Calculated properties

stannite-type Cu2HgGeS4, neutral sulfur vacancy, in the sulfur-rich limit
functional: DFT-r2SCAN
energy of formation with atoms fixed at their unrelaxed positions: 2.92 eV
net moment change: 0.0 μ_B

AgCuZrTe3 (No. 12), (20-1) facet, outermost layer Te, subsurface Te and Zr
functional: r²SCAN+rVV10
change in distance of the outermost Te atoms from the slab midplane on relaxation: -0.07 Å

La2MgNiO6 (R-3), Cr on Ni's site
functional: r²SCAN with HSE06 band edges
remark: Its formation energy is below zero at every Fermi level, so either the crystal takes up this defect in bulk, or a competing phase that would limit it isn't listed
no. of unpaired e⁻ (charge +2): 0.00
no. of unpaired e⁻ (charge +1): 1
no. of unpaired e⁻ (charge 0): 2
no. of unpaired e⁻ (charge -1): 3

LiAuF4 (C2/c), Cl on F's site, site 8f at 0.13 0.34 0.18, in the growth that favours it most
functional: r²SCAN with HSE06 band edges
energy of defect formation with the Fermi level at the gap centre: 0.97 eV

BaxCa1−xMoO4 (x = 0.5) (No. 88), configurationally random alloy
functional: DFT-r2SCAN
E_f: -2.73 eV per atom

ScPdPtGa (No. 216), (100) facet, outermost layer half a layer of PdPt, subsurface ScGa
functional: DFT-r2SCAN
average surface energy: 1.61 J/m^2
mean direction-averaged surface stress (tensile positive): 1.5 N/m

Cu2HgGeTe2Se2 (C2), F on Te's site, in the growth that favours it most
functional: r²SCAN+rVV10 with HSE06 band edges
energy of defect formation with the Fermi level at the gap centre: 1.28 eV

CaPb2UO6 (P21/c), (001) surface, ending in PbO over O
functional: DFT-r2SCAN
change in distance of the outermost O atoms from the slab midplane on relaxation: -0.30 Å
change in distance of the outermost Pb atoms from the slab midplane on relaxation: -0.27 Å

InGaZnO4 (P2/m), Ga on Zn's site next to a vacancy of In, an ordered alloy
functional: PBE0
remark: the host may rearrange around Ga_Zn–v_In(+1); Ga_Zn–v_In can rearrange into a lower defect
(1+/1-) thermodynamic transition level above the valence band edge: 1.38 eV

alpha-Al2O3 (No. 167), complex of a substitutional lanthanum impurity at the aluminum site and a substitutional lanthanum impurity at the aluminum site
functional: DFT-HSE06
remark: shallow levels aren't counted
highest stable charge state: 2 e
lowest stable charge state: -1 e

CaAuxCu1−xIn2 (x = 0.75) (No. 63), configurationally random alloy
functional: DFT-r2SCAN
average Ca–Au bond length: 3.20 Å
average Ca–Cu bond length: 3.20 Å
average Au–In bond length: 2.85 Å
average Cu–In bond length: 2.76 Å

SrTiO3 (R-3c), N on O's site
functional: r²SCAN with HSE06 band edges
remark: further charges may be stable; By its imaginary polar vibration the perfect crystal would distort at 0 K, and these numbers are for the undistorted form
no. of unpaired e⁻ (charge +3): 2
no. of unpaired e⁻ (charge +2): 1
no. of unpaired e⁻ (charge -1): 0.00

Zn2GeAs3 (No. 9), (13-1) facet, outermost layer half a layer of As, subsurface Zn2Ge
functional: DFT-r2SCAN
average surface energy: 0.61 J/m^2
mean direction-averaged surface stress (tensile positive): -0.4 N/m

Y2S3 (No. 62), substitutional thulium impurity at the yttrium site, 4c lattice site at (0.01, 0.25, 0.19) in reduced coordinates
functional: r²SCAN with HSE06 band edges
remark: 4f levels left out
(1+/0) thermodynamic transition level above the valence band edge: 0.03 eV
(1+/0) thermodynamic transition level below the conduction band edge: 1.42 eV

La3CBi (No. 62), (100) facet, outermost layer La, subsurface La and C
functional: r²SCAN+rVV10
surface energy: 1.09 J/m^2

ZrTi7N8 (Fm-3m), (110) surface, ending in Ti4N4 over ZrTi3N4
functional: DFT-r2SCAN
WF: 3.07 eV

CaNiH3BP2O10 (No. 15), (10-1) facet, outermost layer O (out of 3 O), subsurface PO, H, 2 O (out of 3 O) and O
functional: r²SCAN+U
change in distance of the outermost O atoms from the slab midplane on relaxation: 0.00 Å

2H-MoS2 (P63/mmc), P on S's site next to a vacancy of S
functional: DFT-HSE06
complex binding energy for P_S[1-] + V_S[0] + h⁺ → (P_S-V_S)[0] (isolated defects minus complex): 0.18 eV
complex binding energy for P_S[1-] + V_S[0] → (P_S-V_S)[1-] (isolated defects minus complex): 0.05 eV

Zr3TiZn8 (No. 160), (10-11) facet, outermost layer Zr, subsurface 3 Zn, Zr, Zn and Ti and, on the other side, outermost layer Zn, subsurface Zr, 3 Zn and Ti
functional: DFT-r2SCAN
average surface energy: 1.70 J/m^2
mean direction-averaged surface stress (tensile positive): 1.5 N/m

In0.375Ga0.625Se (R3m), random alloy
functional: r²SCAN+rVV10
mean separation between nearest-neighbor indium atoms: 2.74 Å
average In–Ga bond length: 2.61 Å
average In–Se bond length: 2.64 Å
mean separation between nearest-neighbor gallium atoms: 2.46 Å
average Ga–Se bond length: 2.47 Å

Lu2ZnO4 (No. 12), (001) facet, outermost layer O, subsurface Lu, from the bulk band edges
functional: DFT-HSE06
E_vac − E_VBM: 7.14 eV

MgHfZrPd (No. 99), (100) facet, outermost layer MgHf, subsurface ZrPd
functional: DFT-r2SCAN
WF: 3.25 eV

YAgBi2 (No. 129), (001) facet, outermost layer half a layer of Bi, subsurface Y
functional: r²SCAN+rVV10
mean in-plane tensile surface stress: 1.2 N/m

orthorhombic MnCoSi (Pnma), (101) surface, ending in MnSi over Mn
functional: DFT-r2SCAN
WF: 4.38 eV

β-HfMo2O8 (C2/c)
functional: DFT-r2SCAN
distance between the nearest molybdenum and oxygen atoms: 1.68 Å
distance between the nearest hafnium and oxygen atoms: 2.11 Å

CdInAsS (No. 160), substitutional terbium impurity at the cadmium site, under the most favorable growth conditions for the defect
functional: r²SCAN+rVV10 with HSE06 band edges
defect formation energy at the valence band maximum (q = +1): 0.66 eV
defect formation energy at the valence band maximum (q = 0): 1.57 eV

ZrSe3 (P21/m), N on Se's site, site 2e at 0.61 0.25 0.83
functional: r²SCAN+rVV10 with HSE06 band edges
zero-phonon line for electron capture in charge state 0: 0.64 eV
Franck–Condon relaxation energy on electron trapping by the 0 charge state: 0.36 eV
average phonon energy ⟨ħω⟩ for electron trapping at a defect of charge 0: 39 meV
Huang–Rhys factor (lower bound) for electron capture in the 0 charge state: 9.2
classical ΔEb for nonradiative electron capture at charge 0: 0.06 eV

L12 TiAl3, (111) facet, outermost layer TiAl3, subsurface TiAl3
functional: DFT-r2SCAN
mean in-plane tensile surface stress: 3.0 N/m

V4O9 (No. 62)
functional: DFT-r2SCAN
Js: 0.16 T
spin polarisation at the Fermi level: 100 %

CoBi3 (P21/c), (010) surface, ending in Bi over 2 Bi
functional: r²SCAN+rVV10
WF: 3.99 eV

MnAsS (No. 31), (010) facet, outermost layer S, subsurface Mn
functional: DFT-r2SCAN
mean in-plane tensile surface stress: 0.8 N/m

SiC, zirconium hopping between interstitial positions, 3C, q = +4
functional: RPA+ on r²SCAN's orbitals
remark: In r2SCAN a form with the displaced host atom further from the guest, or the host further rearranged, lies up to 0.5 eV below the lowest compact form; this method missed its lab check
three-dimensional diffusion barrier: 2.62 eV